| Formula | Case | Functional | Remark | Ea (relative to the adsorbed state) [eV] | Transition state energy with respect to the isolated reactants [eV] | Backward barrier from the adsorbed products [eV] | Overall kinetic barrier for reaction and desorption (largest cumulative climb between any state and a later one) [eV] |
|---|---|---|---|---|---|---|---|
| hydroxylated α-cristobalite SiO₂(101) with 4.9 single silanols per nm² | reaction O-SiCl3* + H → O-SiCl2* + HCl (ligand's removal by a hydrogen atom; following O-H* + SiCl4 → O-SiCl3* + HCl; the grafted Si is bonded to one O of the surface), 1.63 nm² simulation cell | rev-vdW-DF2//r2SCAN+rVV10 | not checked against measurements | 0.40 | 0.31 | 0.54 | 0.40 |